In8AlGaP6Sb4 (C2) | HSE06 | calculated band-gap energy: 0.61 eV
Pb$_{2}$MgS$_{3}$ (P$\bar{3}$m1), (11$\bar{2}$0) face, 12.0 Å thick film | HISS (remark: doubtful: the cells may differ in a second way, such as a distortion that only some of them made, so their differences needn't come from the stated change) | calculated band-gap energy: 2.45 eV
VTi$_{2}$ZrN$_{4}$ (R$\bar{3}$m), (11$\bar{2}$0) face, 4.5 Å thick film | HSE06 | calculated band-gap energy: 0.00 eV
AuK$_{5}$I$_{4}$ (I4/mmm), (100) face, 9.8 Å thick film | HSEsol | calculated band-gap energy: 3.36 eV
CoPTe (P213) | PBEsol | calculated band-gap energy: 0.34 eV
TlAcSe$_{2}$ (R$\bar{3}$m) | HSE06 | calculated band-gap energy: 2.50 eV
bismuth metasilicate (Cmc2$_{1}$) | LAK | calculated band-gap energy: 3.48 eV
Ir$_{6}$VTi$_{5}$ (Immm), (001) face, 6.1 Å thick film | vdW-DF-cx | calculated band-gap energy: 0.00 eV
Ga$_{2}$Au$_{5}$Ca (Immm) | HSEsol | calculated band-gap energy: 0.00 eV
Al$_{2}$NiSr (R$\bar{3}$m), (11$\bar{2}$0) face, 10.4 Å thick film | HSE06 | calculated band-gap energy: 0.00 eV
silver gallium telluride (R3m), (11$\bar{2}$0) face, 6.7 Å thick film | r2SCAN | calculated band-gap energy: 0.66 eV; vs lab value: bulk AgGaTe2 (chalcopyrite, I-42d): band gap 1.31 eV (300 K, direct)
TiCu$_{2}$MgS$_{4}$ (I$\bar{4}$) | HLE17 | calculated band-gap energy: 1.16 eV
K4AgAu3C8 (Fmmm) | r2SCAN+D3(BJ) | calculated band-gap energy: 2.45 eV
Hf$_{4}$Sb$_{2}$AsP (P$\bar{3}$m1) | HSE06 | calculated band-gap energy: 0.00 eV
Au$_{5}$Pd$_{4}$Sc (P$\bar{1}$), (001) face, 18.2 Å thick film | HSE06 | calculated band-gap energy: 0.00 eV
In$_{3}$Mg$_{4}$ (P6$_{3}$/m), (0001) face, 10.6 Å thick film | HISS | calculated band-gap energy: 0.00 eV
CdHgS2 (P3m1), (11-20) surface, 10.4 Å film | HSE06 | calculated band-gap energy: 2.09 eV
AlAg$_{2}$ (P4/nmm), (001) face, 12.0 Å thick film | r2SCAN | calculated band-gap energy: 0.00 eV
Ra2ZnBi2 (Ibam) | PBEsol | calculated band-gap energy: 0.26 eV
Ta4Ru3Al (P4/mmm) | HSEsol | calculated band-gap energy: 0.00 eV
Al$_{4}$Pd$_{3}$Mn (P4/mmm), (110) face, 8.4 Å thick film | HSE12 | calculated band-gap energy: 0.00 eV
Y$_{2}$LaMg$_{5}$ (I4/mmm), (100) face, 5.3 Å thick film | r2SCAN | calculated band-gap energy: 0.00 eV
GaMgPd$_{4}$Y$_{6}$ (I4/mmm) | HSE06 | calculated band-gap energy: 0.00 eV
ScYN$_{2}$ (C2/m), (010) face, 5.0 Å thick film | HSE03 | calculated band-gap energy: 0.41 eV
Li3PrSb2 (P-3m1) | PBEsol+U+SOC | calculated band-gap energy: 0.00 eV
Pd$_{2}$Ti$_{4}$Si$_{3}$Ge (Amm2) | r2SCAN+SOC | calculated band-gap energy: 0.00 eV
HgZn2S3 (Imm2) | HSE06 | calculated band-gap energy: 2.03 eV
AlLa$_{6}$Te$_{2}$ (P$\bar{6}$2m), (10$\bar{1}$0) face, 22.4 Å thick film | PBEsol | calculated band-gap energy: 0.00 eV
AlNi$_{2}$Mo (P4/mmm), (110) face, 3.8 Å thick film | r2SCAN | calculated band-gap energy: 0.00 eV
InAg$_{2}$Zr (Fm$\bar{3}$m), (110) face, 9.5 Å thick film | r2SCAN | calculated band-gap energy: 0.00 eV
rutile titanium dioxide | QSGW | calculated band-gap energy: 4.04 eV; vs lab value: band gap 2.9 eV (rutile, indirect)
Cu$_{2}$ScYO$_{4}$ (P$\bar{3}$m1), (11$\bar{2}$0) face, 5.0 Å thick film | HSE06 | calculated band-gap energy: 3.18 eV